Compound & Symmetry & Theory & Calculated band gap [eV] \\
\hline
ThY3Li4S8 & R-3m & r2SCAN meta-GGA & 0.00 \\